First-principles data

DFT-r2SCAN predicts that the 193Ir Mössbauer spectrum of CaInIrO6 [P-31c] has an isomer shift against Ir metal (Ir) of 1.60 mm/s.
DFT-r2SCAN gives the 193Ir Mössbauer spectrum of Y4IrAl3 [Pmm2] an isomer shift against Ir metal (Ir) of 1.77 mm/s.
DFT-r2SCAN predicts that the 193Ir Mössbauer spectrum of Ir4InSn6 [#121] has an isomer shift against Ir metal (Ir) of -0.77 mm/s.
DFT-r2SCAN gives the 193Ir Mössbauer spectrum of HfNiIr [#63] an isomer shift against Ir metal (Ir) of 1.06 mm/s.
DFT-r2SCAN gives the 193Ir Mössbauer spectrum of La2IrAl3 [#194] an isomer shift against Ir metal (Ir) of 0.29 mm/s.
DFT-r2SCAN gives the 193Ir Mössbauer spectrum of LiAg3Ir2O6 [#12] an isomer shift against Ir metal (Ir) of -1.00 mm/s.
DFT-r2SCAN predicts that the 193Ir Mössbauer spectrum of Y2MgIr2 [#71] has an isomer shift against Ir metal (Ir) of 1.67 mm/s.
DFT-r2SCAN gives the 193Ir Mössbauer spectrum of BaNiIrO6 [#149] an isomer shift against Ir metal (Ir) of 0.92 mm/s.
DFT-r2SCAN predicts that the 193Ir Mössbauer spectrum of Ba2IrO3 [Immm] has an isomer shift against Ir metal (Ir) of -0.49 mm/s.
DFT-r2SCAN predicts that the 193Ir Mössbauer spectrum of YTi2CoIr [#107] has an isomer shift against Ir metal (Ir) of 2.90 mm/s.
DFT-r2SCAN predicts that the 193Ir Mössbauer spectrum of IrPtZn2 [#123] has an isomer shift against Ir metal (Ir) of -1.37 mm/s.
r2SCAN+rVV10 gives the 193Ir Mössbauer spectrum of CoIrTe4 [#10] an isomer shift against Ir metal (Ir) of -0.37 mm/s.
DFT-r2SCAN gives the 193Ir Mössbauer spectrum of BaIrZn2Al [#123] an isomer shift against Ir metal (Ir) of 0.63 mm/s.
DFT-r2SCAN gives the 193Ir Mössbauer spectrum of TaNbNi4Ir2 [Amm2] an isomer shift against Ir metal (Ir) of 1.34 mm/s.
DFT-r2SCAN predicts that the 193Ir Mössbauer spectrum of Y3MgIr2PdZn2 [Amm2] has an isomer shift against Ir metal (Ir) of 2.11 mm/s.
DFT-r2SCAN gives the 193Ir Mössbauer spectrum of MgIrPt2 [#65] an isomer shift against Ir metal (Ir) of -0.36 mm/s.
DFT-r2SCAN predicts that the 193Ir Mössbauer spectrum of Ti3NbIr [#2] has an isomer shift against Ir metal (Ir) of 1.92 mm/s.
DFT-r2SCAN gives the 193Ir Mössbauer spectrum of Ir2ZnGe [#123] an isomer shift against Ir metal (Ir) of -1.30 mm/s.
DFT-r2SCAN gives the 193Ir Mössbauer spectrum of Li2Sc2IrPdSn2 [#115] an isomer shift against Ir metal (Ir) of 0.18 mm/s.
DFT-r2SCAN predicts that the 193Ir Mössbauer spectrum of MnRh5Ir2 [#139] has an isomer shift against Ir metal (Ir) of 0.61 mm/s.
DFT-r2SCAN gives the 193Ir Mössbauer spectrum of NaEuIrH6 [#216] an isomer shift against Ir metal (Ir) of 0.47 mm/s and a quadrupole splitting (Ir) of 0.00 mm/s.
DFT-r2SCAN gives the 193Ir Mössbauer spectrum of NiIrZn [#12] an isomer shift against Ir metal (Ir) of 0.36 mm/s.
DFT-r2SCAN predicts that the 193Ir Mössbauer spectrum of LaIrPd [#74] has an isomer shift against Ir metal (Ir) of 0.92 mm/s.
DFT-r2SCAN gives the 193Ir Mössbauer spectrum of YIrAl2 [#63] an isomer shift against Ir metal (Ir) of 1.25 mm/s.
DFT-r2SCAN predicts that the 193Ir Mössbauer spectrum of V3Rh3Ir2 [#71] has an isomer shift against Ir metal (Ir) of 1.10 mm/s.
DFT-r2SCAN predicts that the 193Ir Mössbauer spectrum of Sc7Ir2Se2 [#44] has an isomer shift against Ir metal (Ir) of 2.61 mm/s.
DFT-r2SCAN predicts that the 193Ir Mössbauer spectrum of LaCoIrP2 [#119] has an isomer shift against Ir metal (Ir) of 0.18 mm/s.
DFT-r2SCAN gives the 193Ir Mössbauer spectrum of BaCaLa2Ir [#123] an isomer shift against Ir metal (Ir) of 3.42 mm/s.
DFT-r2SCAN predicts that the 193Ir Mössbauer spectrum of TaIrGa [#187] has an isomer shift against Ir metal (Ir) of 0.31 mm/s.
DFT-r2SCAN predicts that the 193Ir Mössbauer spectrum of Fe5IrAl6 [#65] has an isomer shift against Ir metal (Ir) of 0.30 mm/s.
DFT-r2SCAN gives the 193Ir Mössbauer spectrum of Y7Ir2S2 [Imm2] an isomer shift against Ir metal (Ir) of 2.45 mm/s.
DFT-r2SCAN gives the 193Ir Mössbauer spectrum of Rh4Ir4Pt5 [I4/m] an isomer shift against Ir metal (Ir) of 0.13 mm/s.